Relaxed structures from a DFT study of a Ge vacancy near the interface of GeO2 on Ge(001)

They can include metastable forms and reference structures, such as a clean host or a free molecule. Learned potentials proposed many of the starting structures, and made any amorphous part.

A periodic cell (Ge123H6O63, charge +2), relaxed in HSE06:
192
Lattice="11.3532 0 0 0 11.3532 0 0.4811 -0.3806 28.5721" pbc="T T T"
H 4.357 9.42 0.001
O 5.848 1.01 0.435
O 8.128 2.777 0.641
O 8.754 8.22 0.814
O 3.015 2.707 0.917
H 0.231 5.409 1.048
Ge 7.202 7.41 1.009
Ge 10.522 4.313 1.218
O 7.717 5.676 1.197
Ge 2.022 7.546 1.212
Ge 9.855 9.555 1.21
Ge 1.897 1.383 1.431
Ge 7.267 1.446 1.423
Ge 3.897 9.168 1.417
Ge 4.444 3.421 1.537
O 4.177 5.126 1.482
Ge 0.181 2.599 2.619
Ge 2.931 5.794 2.648
Ge 0.2 8.443 2.593
Ge 8.652 11.175 2.584
Ge 8.81 5.287 2.651
Ge 3.058 11.055 2.723
Ge 5.746 8.329 2.76
Ge 6.002 2.499 3.151
Ge 1.565 4.153 3.987
Ge 10.083 6.991 3.98
Ge 10.046 1.26 4.055
Ge 7.188 9.839 4.066
Ge 4.409 6.929 4.235
Ge 1.504 9.83 4.164
Ge 4.336 1.127 4.275
Ge 7.311 4.185 4.266
Ge 8.657 8.406 5.444
Ge 2.937 2.727 5.514
Ge 0.143 5.558 5.453
Ge 8.707 2.67 5.587
Ge 5.828 5.554 5.647
Ge 2.963 8.405 5.571
Ge 0.097 11.248 5.555
Ge 5.852 11.162 5.647
Ge 1.55 6.941 6.949
Ge 1.53 1.318 6.955
Ge 7.272 1.267 7.013
Ge 4.4 4.079 6.986
Ge 10.133 4.136 6.952
Ge 7.277 7.021 6.957
Ge 4.393 9.773 7.028
Ge 10.049 9.79 6.954
Ge 8.683 5.567 8.341
Ge 2.97 -0.102 8.365
Ge 0.161 2.723 8.41
Ge 5.832 2.681 8.407
Ge 2.977 5.528 8.389
Ge 5.846 8.377 8.423
Ge 11.486 8.368 8.366
Ge 8.671 11.199 8.43
Ge 4.386 1.283 9.816
Ge 10.105 1.289 9.825
Ge 7.264 4.155 9.769
Ge 4.419 6.945 9.816
Ge 10.069 6.96 9.813
Ge 1.573 9.798 9.768
Ge 1.579 4.116 9.851
Ge 7.235 9.806 9.863
Ge 5.771 -0.136 11.248
Ge 8.689 2.761 11.191
Ge 5.833 5.518 11.23
Ge 11.494 5.549 11.232
Ge 3.011 8.41 11.204
Ge 11.54 11.201 11.215
Ge 3.012 2.7 11.272
Ge 8.663 8.374 11.26
Ge 7.197 1.377 12.539
Ge 1.588 6.985 12.596
Ge 10.129 9.797 12.643
Ge 1.618 1.223 12.67
Ge 4.424 4.133 12.701
Ge 10.1 4.133 12.687
Ge 7.217 6.949 12.665
Ge 4.375 9.806 12.725
Ge 8.624 -0.05 13.853
Ge 11.568 2.659 14.036
Ge 5.849 2.703 14.11
Ge 2.966 5.585 14.051
Ge 8.668 5.584 14.091
Ge 5.776 8.342 14.109
Ge 0.241 8.378 14.076
Ge 2.985 -0.147 14.234
Ge 10.061 1.235 15.34
Ge 7.314 9.838 15.275
Ge 1.63 4.087 15.453
Ge 7.258 4.162 15.516
Ge 10.176 6.954 15.481
Ge 4.516 1.239 15.609
Ge 4.264 7.005 15.595
Ge 1.557 9.749 15.703
Ge 9.18 8.927 16.525
Ge 8.955 2.896 16.734
Ge 10.894 10.757 16.698
Ge 11.353 5.269 16.815
Ge 5.637 5.441 16.849
Ge 3.34 3.002 16.893
Ge 6.03 11.111 16.863
O 10.102 4.11 17.263
Ge 2.958 8.385 17.284
O 4.51 4.211 17.466
H 6.928 0.622 17.748
H 0.607 5.692 18.132
O 6.365 6.417 18.146
O 8.456 8.764 18.14
O 10.848 0.125 18.334
O 8.467 2.206 18.293
O 2.588 2.413 18.387
Ge 4.726 9.71 18.38
O 2.125 7.425 18.598
O 3.993 11.066 19.257
O 10.718 7.462 19.37
O 6.781 3.95 19.578
Ge 9.228 8.362 19.644
O 5.545 8.725 19.614
Ge 6.381 7.196 19.71
O 1.13 9.71 19.701
Ge 8.297 3.083 19.777
Ge 0.991 7.979 19.822
Ge 11.102 10.761 19.892
Ge 2.663 2.941 20.042
O 9.688 4.052 20.159
O 3.864 4.181 20.255
O 1.154 3.702 20.43
O 7.982 7.432 20.409
O 9.733 9.824 20.473
Ge 5.516 4.423 20.705
Ge 4.064 0.217 20.904
O 5.647 6.146 20.915
O 11.55 0.662 20.992
O 3.023 1.603 21.118
O 8.107 1.967 21.104
O 5.7 0.639 21.344
Ge 11.01 3.899 21.279
O 1.253 7.583 21.509
O 3.641 10.219 21.911
Ge 6.647 1.915 22.04
O 5.82 3.456 22.139
O 10.993 5.372 22.17
Ge 11.152 1.081 22.627
O 10.721 2.756 22.558
Ge 0.5 6.705 22.822
O 5.892 8.466 22.833
O 9.904 0.033 23.191
Ge 4.531 9.52 23.221
O 7.085 1.537 23.671
O 1.068 0.98 23.833
O 10.537 7.435 23.766
H 3.383 3.293 23.888
O 1.773 6.299 23.946
O 7.78 6.409 23.938
O 4.762 6.167 24.02
Ge 6.207 7.187 24.002
O 2.485 3.527 24.141
O 3.323 8.637 24.1
O 5.096 10.836 24.232
Ge 6.632 0.169 24.62
Ge 3.271 6.958 24.558
O 7.941 10.367 24.743
Ge 9.307 6.744 24.793
Ge 9.569 -0.295 24.871
Ge 1.622 2.235 24.907
O 10.685 9.837 25.402
O 6.052 8.03 25.543
O 9.925 5.257 25.555
O 11.565 2.905 25.739
H 9.591 0.926 25.774
O 2.741 1.418 25.976
O 8.858 7.826 26.108
O 6.474 0.864 26.224
O 3.215 6.864 26.308
Ge 11.13 4.416 26.481
O 1.862 9.978 26.53
Ge 7.268 8.187 26.75
Ge 11.588 9.395 26.797
O 0.454 7.667 26.921
Ge 2.693 0.054 27.038
O 1.233 5.091 27.113
Ge 1.863 6.717 27.397
Ge 6.016 -0.199 27.508
O 4.297 10.893 27.482
O 7.051 9.734 27.561
O 10.245 3.984 28.047
O 6.949 6.991 27.994
Ge 8.261 3.814 28.127
O 10.793 9.947 28.26
O 1.764 0.503 28.451

A periodic cell (Ge123H6O63, charge +1, net moment 1 μB), relaxed in HSE06:
192
Lattice="11.3532 0 0 0 11.3532 0 0.4811 -0.3806 28.5721" pbc="T T T"
H 4.343 9.413 0.024
O 5.846 0.829 0.514
O 8.091 2.713 0.585
O 8.719 8.243 0.809
O 2.984 2.859 0.999
Ge 4.602 3.596 0.95
Ge 7.182 7.403 1.028
H 0.205 5.417 1.073
Ge 10.504 4.312 1.236
O 7.703 5.678 1.221
Ge 9.817 9.578 1.225
Ge 2.009 7.547 1.26
Ge 1.97 1.481 1.43
O 4.191 5.249 1.444
Ge 3.875 9.19 1.443
Ge 7.192 1.478 1.495
Ge 0.183 2.594 2.618
Ge 2.954 5.75 2.626
Ge 0.174 8.466 2.599
Ge 8.62 11.207 2.599
Ge 8.787 5.281 2.672
Ge 3.064 11.107 2.727
Ge 5.728 8.335 2.774
Ge 5.814 2.689 2.997
Ge 1.566 4.15 3.979
Ge 10.075 6.993 3.981
Ge 10.046 1.26 4.057
Ge 7.184 9.843 4.072
Ge 1.506 9.856 4.148
Ge 4.374 1.192 4.233
Ge 7.269 4.145 4.242
Ge 4.395 6.916 4.233
Ge 0.147 5.56 5.441
Ge 8.649 8.406 5.447
Ge 2.935 2.724 5.501
Ge 8.693 2.672 5.57
Ge 5.837 5.555 5.637
Ge 2.961 8.415 5.555
Ge 5.845 11.196 5.62
Ge 0.099 11.255 5.557
Ge 10.122 4.142 6.935
Ge 1.545 6.953 6.938
Ge 10.045 9.796 6.949
Ge 1.531 1.328 6.954
Ge 7.269 1.272 7.006
Ge 4.393 4.088 6.972
Ge 7.27 7.022 6.958
Ge 4.393 9.796 7.003
Ge 8.681 5.57 8.336
Ge 2.968 -0.097 8.358
Ge 0.153 2.732 8.399
Ge 5.826 2.689 8.396
Ge 2.974 5.538 8.377
Ge 5.837 8.391 8.408
Ge 11.483 8.374 8.361
Ge 8.667 11.206 8.425
Ge 4.385 1.288 9.809
Ge 10.103 1.295 9.817
Ge 1.574 4.124 9.84
Ge 7.26 4.158 9.762
Ge 4.415 6.955 9.805
Ge 10.067 6.964 9.808
Ge 1.572 9.803 9.762
Ge 7.23 9.81 9.855
Ge 5.769 -0.131 11.242
Ge 11.538 -0.147 11.208
Ge 8.685 2.764 11.186
Ge 5.83 5.525 11.22
Ge 11.492 5.554 11.228
Ge 3.007 8.414 11.2
Ge 3.008 2.706 11.263
Ge 8.659 8.378 11.254
Ge 7.196 1.378 12.534
Ge 1.586 6.989 12.594
Ge 10.127 9.801 12.637
Ge 1.615 1.228 12.665
Ge 4.421 4.138 12.693
Ge 10.098 4.136 12.682
Ge 7.213 6.951 12.66
Ge 4.372 9.809 12.719
Ge 8.624 -0.047 13.852
Ge 11.565 2.661 14.035
Ge 2.964 5.586 14.05
Ge 5.848 2.706 14.101
Ge 8.665 5.585 14.088
Ge 5.774 8.346 14.105
Ge 0.237 8.382 14.074
Ge 2.982 -0.144 14.229
Ge 10.059 1.237 15.343
Ge 7.313 9.84 15.274
Ge 1.628 4.087 15.454
Ge 7.257 4.16 15.514
Ge 10.173 6.955 15.479
Ge 4.515 1.241 15.601
Ge 4.263 7.007 15.593
Ge 1.555 9.752 15.703
Ge 9.179 8.929 16.526
Ge 8.953 2.895 16.74
Ge 10.893 10.759 16.703
Ge 11.35 5.27 16.813
Ge 5.636 5.44 16.845
Ge 3.342 3 16.891
Ge 6.026 11.113 16.86
O 10.099 4.111 17.268
Ge 2.956 8.385 17.283
O 4.508 4.214 17.469
H 6.921 0.623 17.75
H 0.601 5.695 18.132
O 6.375 6.404 18.146
O 8.456 8.765 18.144
O 10.845 0.126 18.342
O 8.469 2.2 18.3
O 2.607 2.395 18.388
Ge 4.727 9.706 18.379
O 2.127 7.428 18.605
O 4.001 11.054 19.272
O 10.721 7.467 19.372
O 6.783 3.937 19.587
Ge 9.229 8.362 19.647
O 5.551 8.716 19.608
Ge 6.385 7.187 19.708
O 1.129 9.714 19.706
Ge 8.298 3.069 19.788
Ge 0.993 7.983 19.828
Ge 11.1 10.764 19.901
Ge 2.671 2.919 20.044
O 9.69 4.038 20.164
O 3.867 4.164 20.264
O 1.154 3.67 20.416
O 7.985 7.426 20.408
O 9.73 9.824 20.477
Ge 5.519 4.413 20.713
Ge 4.077 0.202 20.92
O 5.647 6.137 20.91
O 11.549 0.663 21.002
O 3.028 1.583 21.124
O 8.11 1.963 21.125
O 5.711 0.642 21.348
Ge 11.02 3.886 21.277
O 1.253 7.595 21.517
O 3.664 10.202 21.928
Ge 6.65 1.912 22.065
O 11.02 5.374 22.138
O 5.827 3.457 22.152
Ge 11.168 1.081 22.645
O 10.728 2.756 22.565
Ge 0.509 6.7 22.827
O 5.901 8.442 22.842
O 9.924 0.031 23.208
Ge 4.551 9.505 23.245
O 7.072 1.544 23.701
O 1.092 0.988 23.837
O 10.53 7.41 23.758
H 3.406 3.311 23.947
O 1.785 6.295 23.94
O 7.785 6.37 23.929
O 4.757 6.146 24.02
Ge 6.213 7.153 24.004
O 3.339 8.626 24.12
O 2.493 3.528 24.155
O 5.116 10.831 24.238
Ge 3.276 6.946 24.581
Ge 6.645 0.165 24.655
O 7.953 10.361 24.724
Ge 9.313 6.701 24.794
Ge 9.579 -0.311 24.886
Ge 1.64 2.232 24.932
O 10.68 9.81 25.416
O 9.947 5.218 25.535
O 6.059 7.986 25.545
H 9.599 0.909 25.791
O 11.581 2.887 25.764
O 2.776 1.409 25.973
O 8.861 7.777 26.105
O 6.514 0.836 26.269
O 3.212 6.846 26.325
Ge 11.129 4.394 26.518
O 1.851 9.999 26.528
Ge 7.274 8.131 26.759
Ge 11.592 9.392 26.818
O 0.467 7.666 26.927
Ge 2.721 0.049 27.049
O 1.232 5.089 27.124
Ge 1.867 6.712 27.436
O 4.326 10.842 27.418
Ge 6.042 -0.255 27.536
O 7.087 9.688 27.53
O 6.943 6.947 28.002
Ge 8.2 3.77 28.133
O 10.237 3.966 28.062
O 10.793 9.952 28.272
O 1.829 0.519 28.468

A periodic cell (Ge123H6O63), relaxed in HSE06:
192
Lattice="11.3532 0 0 0 11.3532 0 0.4811 -0.3806 28.5721" pbc="T T T"
H 4.282 9.358 0.035
O 7.815 2.195 0.057
O 5.662 0.467 0.666
O 3.001 2.797 0.754
O 8.673 8.407 0.759
Ge 4.553 3.584 1.026
Ge 10.305 4.493 1.127
H 0.034 5.596 1.092
Ge 7.355 7.333 1.277
Ge 1.991 7.555 1.275
Ge 9.842 9.638 1.253
Ge 7.093 1.312 1.379
Ge 1.912 1.555 1.373
O 4.137 5.251 1.406
Ge 3.826 9.233 1.473
Ge 0.1 2.763 2.503
Ge 8.589 5.574 2.519
Ge 2.962 5.785 2.635
Ge 0.161 8.473 2.615
Ge 8.614 11.24 2.617
Ge 3.004 11.187 2.714
Ge 5.72 8.403 2.761
Ge 5.814 2.683 2.87
Ge 1.554 4.176 3.949
Ge 10.052 1.353 3.995
Ge 10.062 6.983 3.981
Ge 7.231 4.229 4.093
Ge 1.482 9.898 4.139
Ge 7.181 9.872 4.092
Ge 4.396 1.223 4.192
Ge 4.396 6.984 4.224
Ge 0.152 5.586 5.431
Ge 8.647 8.415 5.44
Ge 11.422 -0.039 5.52
Ge 2.937 2.744 5.459
Ge 8.664 2.77 5.469
Ge 2.944 8.461 5.543
Ge 5.817 5.571 5.588
Ge 5.84 11.24 5.612
Ge 1.527 1.357 6.923
Ge 4.374 4.122 6.944
Ge 10.099 4.174 6.902
Ge 1.535 6.993 6.924
Ge 7.254 7.029 6.931
Ge 10.029 9.839 6.922
Ge 7.268 1.35 6.953
Ge 4.388 9.833 6.988
Ge 2.956 -0.068 8.343
Ge 8.67 5.596 8.323
Ge 11.467 8.415 8.342
Ge 8.648 -0.094 8.385
Ge 5.814 2.729 8.371
Ge 11.49 2.76 8.365
Ge 2.963 5.571 8.359
Ge 5.825 8.41 8.383
Ge 4.376 1.32 9.79
Ge 10.095 1.321 9.796
Ge 1.557 4.152 9.816
Ge 7.249 4.184 9.751
Ge 4.407 6.981 9.792
Ge 10.055 6.996 9.792
Ge 1.564 9.829 9.751
Ge 7.22 9.843 9.822
Ge 5.757 -0.109 11.223
Ge 11.525 -0.123 11.196
Ge 2.992 2.733 11.248
Ge 8.677 2.785 11.173
Ge 5.818 5.549 11.211
Ge 11.48 5.58 11.215
Ge 2.997 8.434 11.191
Ge 8.646 8.411 11.238
Ge 7.191 1.392 12.522
Ge 1.579 7.005 12.59
Ge 10.119 9.823 12.631
Ge 1.601 1.251 12.657
Ge 4.409 4.159 12.687
Ge 10.088 4.157 12.673
Ge 7.204 6.974 12.651
Ge 4.364 9.83 12.708
Ge 8.617 -0.028 13.853
Ge 11.55 2.679 14.037
Ge 5.841 2.718 14.089
Ge 2.952 5.599 14.057
Ge 8.653 5.599 14.083
Ge 5.762 8.364 14.1
Ge 11.581 8.397 14.072
Ge 2.969 -0.128 14.22
Ge 7.308 9.851 15.271
Ge 10.046 1.254 15.357
Ge 1.618 4.094 15.467
Ge 7.25 4.162 15.514
Ge 10.163 6.966 15.475
Ge 4.508 1.253 15.591
Ge 4.255 7.024 15.599
Ge 1.549 9.766 15.707
Ge 9.172 8.939 16.529
Ge 10.886 10.771 16.712
Ge 8.936 2.9 16.776
Ge 11.333 5.28 16.819
Ge 5.629 5.443 16.839
Ge 3.34 3 16.902
Ge 6.016 11.122 16.853
O 10.079 4.127 17.285
Ge 2.951 8.402 17.302
O 4.497 4.225 17.474
H 6.91 0.636 17.742
H 0.583 5.72 18.134
O 6.399 6.378 18.142
O 8.453 8.77 18.149
O 8.459 2.193 18.339
O 10.835 0.13 18.354
O 2.645 2.358 18.402
Ge 4.742 9.706 18.39
O 2.128 7.452 18.632
O 4.062 11.05 19.317
O 10.729 7.489 19.373
O 6.796 3.922 19.643
O 5.574 8.699 19.597
Ge 6.396 7.163 19.702
Ge 9.228 8.365 19.652
O 1.125 9.738 19.732
Ge 8.301 3.039 19.847
Ge 0.993 8.005 19.86
Ge 11.087 10.778 19.921
Ge 2.694 2.864 20.068
O 9.716 3.984 20.182
O 3.889 4.108 20.294
O 1.17 3.611 20.407
O 7.995 7.406 20.403
O 9.715 9.83 20.485
Ge 5.527 4.402 20.759
O 5.631 6.133 20.903
Ge 4.119 0.167 20.976
O 11.51 0.684 21.019
O 3.029 1.523 21.146
O 8.112 1.97 21.218
Ge 11.052 3.862 21.291
O 5.731 0.661 21.424
O 1.242 7.638 21.551
O 3.756 10.131 21.95
O 11.062 5.396 22.055
Ge 6.653 1.928 22.168
O 5.845 3.483 22.22
O 10.776 2.768 22.61
Ge 11.202 1.086 22.687
Ge 0.507 6.694 22.843
O 5.971 8.406 23.026
O 9.959 0.044 23.263
Ge 4.59 9.457 23.319
O 1.179 0.976 23.809
O 7.004 1.569 23.829
O 10.513 7.373 23.762
O 1.795 6.262 23.93
O 4.746 6.096 24.034
O 7.806 6.287 23.958
H 3.535 3.346 24.138
Ge 6.236 7.054 24.135
O 2.585 3.488 24.159
O 3.35 8.585 24.151
O 5.111 10.814 24.296
Ge 3.273 6.902 24.609
Ge 6.635 0.135 24.74
O 7.95 10.354 24.71
Ge 9.342 6.603 24.825
Ge 1.715 2.204 24.942
Ge 9.577 11.015 24.929
O 10.067 5.122 25.426
O 10.59 9.717 25.456
O 11.644 2.817 25.755
O 6.091 7.687 25.759
H 9.606 0.866 25.853
O 2.844 1.369 25.979
O 8.889 7.611 26.186
O 3.201 6.84 26.348
O 6.533 0.686 26.419
O 1.78 10.023 26.407
Ge 11.144 4.305 26.54
Ge 11.575 9.368 26.833
Ge 2.726 -0.017 27.018
O 0.465 7.649 26.971
Ge 7.335 7.872 26.955
O 1.26 5.052 27.096
Ge 7.499 2.825 27.315
O 4.301 10.636 27.266
Ge 1.855 6.666 27.457
O 7.087 9.499 27.559
Ge 5.986 10.855 27.617
O 10.254 3.89 28.002
O 5.917 3.218 28.102
O 7.115 6.702 28.239
O 10.854 9.985 28.3
O 1.857 0.392 28.466

A periodic cell (Ge123H6O63, charge -1, net moment 1 μB), relaxed in HSE06:
192
Lattice="11.3532 0 0 0 11.3532 0 0.4811 -0.3806 28.5721" pbc="T T T"
O 8.086 2.102 0.046
H 4.176 9.329 0.011
O 8.557 8.534 0.244
O 5.312 4.915 0.518
Ge 6.865 5.77 0.483
O 5.652 0.794 0.628
O 3.16 2.958 0.865
Ge 9.683 9.591 1.016
H 11.11 5.473 1.177
Ge 1.928 7.443 1.332
Ge 7.122 1.443 1.384
Ge 2.002 1.706 1.365
Ge 3.795 9.123 1.463
Ge 10.166 4.346 1.602
Ge 4.287 4.073 1.679
Ge 11.336 8.43 2.523
Ge 8.322 5.579 2.646
Ge 8.534 11.179 2.557
Ge 2.963 11.159 2.663
Ge 0.156 2.704 2.752
Ge 2.849 5.661 2.792
Ge 5.675 8.26 2.772
Ge 5.802 2.736 2.976
Ge 9.973 1.248 4.041
Ge 9.893 7.028 3.991
Ge 7.093 9.833 4.062
Ge 1.358 9.872 4.062
Ge 4.338 1.199 4.191
Ge 1.458 4.187 4.189
Ge 7.153 4.21 4.302
Ge 4.292 6.959 4.283
Ge 2.913 2.723 5.547
Ge 8.622 2.709 5.549
Ge 11.307 5.595 5.507
Ge 8.546 8.449 5.488
Ge 2.804 8.451 5.539
Ge 5.751 11.199 5.617
Ge 11.353 11.251 5.555
Ge 5.696 5.567 5.702
Ge 1.457 1.321 6.949
Ge 7.179 1.304 6.99
Ge 9.998 4.144 6.99
Ge 1.408 6.991 6.957
Ge 7.168 7.038 6.981
Ge 4.284 9.803 6.991
Ge 9.954 9.822 6.984
Ge 4.297 4.102 7.052
Ge 2.882 -0.091 8.374
Ge 8.571 -0.107 8.434
Ge 5.756 2.704 8.432
Ge 11.434 2.739 8.406
Ge 2.854 5.569 8.4
Ge 8.568 5.587 8.378
Ge 5.733 8.411 8.417
Ge 11.379 8.403 8.406
Ge 4.301 1.299 9.826
Ge 10.023 1.315 9.833
Ge 7.171 4.172 9.81
Ge 4.322 6.976 9.822
Ge 9.972 6.979 9.84
Ge 1.491 9.821 9.793
Ge 1.48 4.14 9.862
Ge 7.14 9.832 9.861
Ge 11.458 -0.123 11.231
Ge 8.617 2.784 11.216
Ge 5.738 5.55 11.248
Ge 2.929 8.432 11.228
Ge 5.689 -0.114 11.26
Ge 2.929 2.727 11.281
Ge 11.404 5.568 11.255
Ge 8.569 8.403 11.277
Ge 7.126 1.388 12.552
Ge 1.51 7 12.615
Ge 1.537 1.251 12.688
Ge 4.341 4.157 12.719
Ge 10.024 4.153 12.716
Ge 7.135 6.969 12.688
Ge 4.301 9.829 12.741
Ge 10.053 9.82 12.659
Ge 8.557 -0.027 13.881
Ge 5.784 2.724 14.115
Ge 11.495 2.685 14.069
Ge 2.889 5.605 14.08
Ge 8.593 5.598 14.118
Ge 5.707 8.372 14.13
Ge 11.525 8.4 14.095
Ge 2.913 -0.121 14.245
Ge 7.254 9.856 15.305
Ge 9.995 1.256 15.377
Ge 1.565 4.102 15.493
Ge 7.201 4.155 15.543
Ge 10.11 6.971 15.497
Ge 4.45 1.267 15.612
Ge 4.205 7.03 15.61
Ge 1.508 9.766 15.723
Ge 9.127 8.943 16.55
Ge 10.842 10.767 16.713
Ge 8.894 2.901 16.804
Ge 11.288 5.295 16.842
Ge 5.59 5.46 16.842
Ge 5.971 -0.199 16.872
Ge 3.292 3.019 16.921
O 10.018 4.155 17.289
Ge 2.933 8.42 17.311
O 4.456 4.244 17.476
H 6.874 0.679 17.742
O 6.366 6.448 18.101
H 0.531 5.731 18.161
O 8.45 8.784 18.183
O 10.786 0.124 18.348
O 8.466 2.214 18.38
O 2.573 2.391 18.408
Ge 4.72 9.735 18.413
O 2.105 7.46 18.619
O 10.727 7.493 19.418
O 4.036 11.043 19.367
O 6.886 4.047 19.637
O 5.601 8.751 19.593
Ge 6.386 7.198 19.684
Ge 9.227 8.372 19.687
O 1.108 9.754 19.715
Ge 8.346 3.097 19.877
Ge 0.999 8.02 19.873
Ge 11.073 10.796 19.92
Ge 2.7 2.861 20.087
O 3.983 4.014 20.247
O 9.779 4.019 20.21
O 7.983 7.399 20.403
O 1.24 3.704 20.482
O 9.713 9.843 20.508
Ge 5.575 4.452 20.742
O 5.544 6.187 20.835
Ge 4.103 0.182 21.026
O 11.512 0.744 20.954
O 2.929 1.467 21.107
O 8.113 2.006 21.215
Ge 11.101 3.923 21.344
O 5.691 0.794 21.393
O 1.335 7.657 21.538
O 3.781 10.148 22.02
O 11.124 5.46 22.106
Ge 6.655 2.008 22.178
O 5.968 3.618 22.221
O 10.824 2.776 22.617
Ge 11.351 1.12 22.653
Ge 0.633 6.741 22.877
O 6.005 8.516 23.168
O 10.196 0.009 23.267
Ge 4.611 9.531 23.43
O 3.448 2.983 23.526
O 1.422 1.034 23.657
O 7.034 1.658 23.818
O 2.013 6.263 23.845
O 10.71 7.532 23.793
H 4.05 3.596 23.957
O 7.94 6.542 23.968
O 4.965 6.268 24.343
O 3.409 8.66 24.344
O 5.115 10.953 24.305
Ge 6.424 7.314 24.417
Ge 2.251 2.276 24.568
O 8.01 10.498 24.636
Ge 3.383 6.95 24.719
Ge 6.662 0.239 24.756
Ge 9.48 6.748 24.826
Ge 9.624 -0.204 24.912
O 1.145 3.521 25.039
O 10.217 5.179 25.093
O 10.515 9.843 25.618
H 9.654 1.077 25.717
O 3.093 1.548 25.906
O 6.52 8.066 25.963
Ge 11.325 4.269 26.064
O 9.14 7.524 26.335
O 1.795 10.371 26.301
O 6.549 0.788 26.398
O 3.139 6.612 26.412
O 10.419 2.971 26.825
Ge 11.699 9.573 26.842
O 0.665 7.868 26.886
Ge 2.85 0.21 26.982
O 0.818 5.161 27.311
Ge 7.764 8.073 27.351
O 4.338 10.744 27.377
Ge 1.76 6.645 27.501
Ge 6.059 -0.345 27.632
O 7.223 9.733 27.795
O 8.299 4.487 27.873
Ge 9.445 3.209 28.27
O 6.856 6.864 28.292
O 1.948 0.772 28.366
O 11.146 10.119 28.409
